Compound & Space group & Case & Theory & Remark & Result & experiment \\
\hline
In3GaBi4 & I-42m & (102) surface & RPBE & relaxed again to a volume 11% larger than its try's & energy of hydrogen adsorption with the revised Perdew–Burke–Ernzerhof (RPBE) functional 0.56 eV & - \\
B3 magnesium telluride & - & - & r2SCAN+rVV10 & - & ρ 3.77 g/cm^3; E_coh 3.18 eV per atom & MgTe (phase not stated): cohesive energy 2.86 eV per atom (heats of formation); MgTe (wurtzite, P63mc): density 3.86 g/cm³ (calculated density) \\
SrTa2O6 & Pnma & - & r2SCAN+rVV10 & - & rigidity modulus 83 GPa; Young's modulus 209 GPa & - \\
trinickel bis(arsenate) & No. 64 & (131)-oriented surface & r2SCAN+U & - & ionization potential 6.93 eV & - \\